Computed values

Within rev-vdW-DF2 on r2SCAN+rVV10 geometries, one CO2 molecule in TiSi2O6 glass (most stable location in one simulation box, center-to-nearest-atom distance in undisturbed glass: 2.92 Å, shortest O···O contact: 2.80 Å) (remark: not checked against measurements; a learned potential made the glass; for the intact gas, which may also react with the glass) is found to have a solution energy (relative to the free gas, negative if bound) of -0.33 eV. Within RPBE on r2SCAN geometries, amorphous Ru37Ta37N26 with one added P atom (optimized from starting points in the largest free-volume pockets, avg. over sites) (remark: not checked against measurements; a learned potential made the glass) is found to have a formation energy in the P-rich limit (bulk P reference) of -0.15 eV. Within r2SCAN, an osmium dopant on a nitrogen site in N5Ta4 (#87) (most favorable crystallographically distinct site, rich conditions limited only by the pure elements or spontaneous vacancies, no other intermetallics or compounds included) (remark: not checked against measurements) is found to have a solution energy of Os under Ta-rich conditions, relative to bulk Os of 2.98 eV and a solution energy of Os under N-rich conditions, relative to bulk Os of 4.54 eV. Phosphorus at an interstitial site in Al3Ti (#139) (lowest-energy site, P coordinated by 5 Al and 4 Ti, host Al pushed off lattice sites, P from PH3 with H2 released) was studied in r2SCAN (remark: not checked against measurements), where its solution energy E_sol excluding zero-point energy equals 1.44 eV and its ZPE-corrected solution energy equals 1.26 eV. Within optB86b-vdW on r2SCAN geometries, a potassium dopant on a titanium site in NTi2 (#136) (chemical-potential range limited by precipitation of the pure elements or by vacancies forming spontaneously, without other compounds as competing phases) (remark: not checked against measurements) is found to have a solution energy of K under Ti-rich conditions, relative to bulk K of 6.55 eV and a solution energy of K under N-rich conditions, relative to bulk K of 4.38 eV. One P atom captured by the Au monovacancy in Al2Au (#225) (phosphorus absorbed from gaseous P2 at a site bordered by 8 Al, counting the cost of creating the vacancy by moving one Au to its elemental phase) was studied in RPBE on rescaled r2SCAN geometries (remark: not checked against measurements), where its solution energy E_sol excluding zero-point energy equals 0.56 eV and its ZPE-corrected solution energy (ZPE from r2SCAN) equals 0.57 eV. A substitutional calcium impurity in Ir (#225) was studied in optB86b-vdW on r2SCAN geometries (remark: not checked against measurements), where its Ca defect formation energy (reference: elemental bulk Ca) equals 0.41 eV. A copper dopant on an iridium site in IrSi (#62) (chemical-potential range limited by precipitation of the pure elements or by vacancies forming spontaneously, without other compounds as competing phases) was studied in RPBE on r2SCAN geometries (remark: not checked against measurements), where its solution energy of Cu under Ir-rich conditions, relative to bulk Cu equals 0.70 eV and its solution energy of Cu under Si-rich conditions, relative to bulk Cu equals -0.63 eV. Within optB86b-vdW on r2SCAN geometries, interstitial Mn in Ta2AlC (P63/mmc) (remark: not checked against measurements) is found to have a Mn defect formation energy (reference: elemental bulk Mn) of 1.96 eV. A gold dopant on an aluminum site in Al3Ni2 (#164) (most favorable crystallographically distinct site) was studied in optB86b-vdW on r2SCAN geometries (remark: not checked against measurements), where its defect formation energy of dissolved Au, chemical potentials fixed by bulk Au and bulk Al equals 1.02 eV. Within optB86b-vdW on r2SCAN geometries, interstitial Ga in V2AlC (P63/mmc) (remark: not checked against measurements) is found to have a Ga defect formation energy (reference: elemental bulk Ga) of 2.96 eV. A scandium dopant on a silicon site in Si2Ti (#63) (most favorable crystallographically distinct site) was studied in optB86b-vdW on r2SCAN geometries (remark: not checked against measurements), where its defect formation energy of dissolved Sc, chemical potentials fixed by bulk Sc and bulk Si equals 0.57 eV.